cyclo[C(CHCH₂)CH(O)CHCHCH]* + * → cyclo[C(CHCH)CH(O)CHCHCH]* + H* over Rh(100) by rev-vdW-DF2 (remark: this method missed its lab check) → activation energy from the adsorbed reactant 0.50 eV
reaction Ir(MeCp)(chd)* → Ir(cyclo[CH2CHCHCHCHCH])(MeCp)* + H* on Ir(211), chd: 1,3-cyclohexadiene by optB88-vdW//rev-vdW-DF2 (remark: the same calculation in rev-vdW-DF2 missed its lab check; an adsorbate's ring lies on the surface, and has nearly left its metal; DFT didn't follow the whole path) → activation energy from the adsorbed reactant 1.01 eV
the reaction Ru(dmbd)(CO)3* → Ru(CO)3* + dmbd* on Ru(10-15) precovered with 1.2 dmbd per nm², 1.69 nm² cell, dmbd: 2,3-dimethylbutadiene by r²SCAN+rVV10//rev-vdW-DF2 (remark: the same calculation in rev-vdW-DF2 missed its lab check on clean surfaces' barriers; an adsorbed state may be short-lived) → activation energy from the adsorbed reactant 0.33 eV
AlCpCl2(ads) → AlCpCl(ads) + Cl(ads) on Al/Ru-terminated RuAl (110) by RPBE//rev-vdW-DF2 (remark: an adsorbate's ring lies on the surface, and has nearly left its metal; the top lies below the separated reactants or products) → activation energy from the adsorbed reactant 0.22 eV